At the r2SCAN+rVV10 level, Na$_2$ThSb$_2$ in P$\bar{3}$m1 shows an energy relative to competing phases of 30 meV per atom.
According to DFT-HSE06, LuCd2InS4 in P-3m1 has a net magnetization of 0.0 μB per atom.
At the r2SCAN+rVV10 level, AuAlS2 in R-3m shows a mean refractive index change per unit pressure of 14.48 10⁻³ per GPa, a maximum stress-optic coefficient of 33.4 per TPa, a largest longitudinal-mode acousto-optic figure of merit of 28.68 10⁻¹⁵ s³/kg and a max. Brillouin FOM (n⁷p²/ρv) of 701 10⁻⁹ m² s/kg.
At the DFT-r2SCAN level, Ca(SCN)$_2$ in C2/m shows a static dielectric constant of 15.
At the r2SCAN+rVV10 level, ordered Cs$_{0.5}$Li$_{0.5}$BeCl$_3$ in P1 shows a D$_{calc}$ of 2.64 g cm⁻³, an energy relative to competing phases of 2 meV per atom and a crystal binding energy relative to isolated atoms of 3.77 eV/atom.
According to r2SCAN+rVV10, RbCuTe2 in P4/nmm has a ΔE$_f$ of -0.6 eV/atom.
At the r2SCAN+rVV10, from the Fermi surface level, Lu2RhCl2 in P-3m1, #164 shows a mean intraband plasma frequency of 2.51 eV.
At the phonons alone in r2SCAN, at 300 K level, ThIrSi$_2$ in Cmcm shows a mean free path of conduction electrons at room temperature with the r2SCAN meta-GGA of 7.7 nm.
At the r2SCAN+rVV10 level, Cs$_6$CdTe$_4$ in P6$_3$mc shows a computed direct band gap of 1.84 eV.
At the DD-r2SCANH with spin-orbit coupling level, Ba2TiO4 in Fmm2 shows a computed band-gap energy of 4.4 eV.
According to DD-r2SCANH with spin-orbit coupling, LiSbSi$_2$O$_6$ in C2/c has a computed band-gap energy of 6.2 eV.
At the DFT-r2SCAN level, NaMg$_2$Pt$_2$ in I4/mmm shows a volume per atom of 20 Å3/atom.
At the DFT-HSE06 level, Tl$_4$WO$_5$ in P$\bar{1}$ shows a net magnetization of 0.0 μB per atom.
According to DFT-r2SCAN, La$_3$Al in Pm$\bar{3}$m has a logarithmic average phonon frequency ω$_{log}$ in r2SCAN of 6.3 meV, a clean-limit London penetration depth (r2SCAN) of 95 nm, a clean-limit coherence length (r2SCAN) of 5 nm, a r2SCAN superconducting gap anisotropy on the Fermi surface of 16 % and an electron–phonon coupling constant times mean square phonon energy in r2SCAN of 184 meV².
At the phonons alone in PBEsol, at 300 K level, TcRh3 in P-3m1 shows a 300 K mean free path of conduction electrons of 5.5 nm.
According to DFT-r2SCAN, Ta$_6$Sn$_2$B in P$\bar{6}$2m has a net magnetization of 0.0 μB per atom.
At the r2SCAN+rVV10 level, KGaPb$_2$ in P4/mmm shows a D$_{calc}$ of 6.59 g cm⁻³, an energy relative to competing phases of 67 meV per atom, a crystal binding energy relative to isolated atoms of 2.68 eV/atom and a total DOS at the Fermi energy of 0.40 per eV per atom.
According to r2SCAN, Reuss's bound at 300 K, Zn5Al in Cmmm has a bulk modulus in the Reuss approximation at room temperature from the r2SCAN meta-GGA of 78 GPa.
According to DFT-r2SCAN, SrHg in Pm$\bar{3}$m has a net magnetization of 0.0 μB per atom.
According to DFT-r2SCAN, RbNa$_2$AlH$_6$ in R3m has a volume per atom of 13 Å3/atom.
At the r2SCAN+rVV10 level, RbNaZnTe$_2$ in Cmc2$_1$ shows a D$_{calc}$ of 3.86 g cm⁻³, an energy relative to competing phases of 74 meV per atom and a crystal binding energy relative to isolated atoms of 2.62 eV/atom.
At the r2SCAN+rVV10 with independent particles and G0W0's gap, where absorption reaches 1 per μm level, rhombohedral GeSe in R3m (remark: by direct transitions alone, 0.12 eV above the indirect gap) shows an absorption onset (α = 1 μm⁻¹) of 0.76 eV.
According to a calculation of effective masses (r2SCAN on HSE06's structure, without spin-orbit coupling), CdSbS$_2$Cl in Pnma has a ⟨m$_h$*⟩ of 2.73 m_e, an electron density-of-states effective mass of 1.15 m_e, a minimum directional electron effective mass of 0.18 m_e, an electron effective mass in the heaviest direction of 4.82 m_e, an energy of the next band above the CBM at the same k-point, relative to the CBM of 0.09 eV and a m*$_{DOS}$,h of 4.26 m_e.
At the DFT-HSE06 level, YNbO$_4$ in I4$_1$/amd shows a static dielectric constant of 13.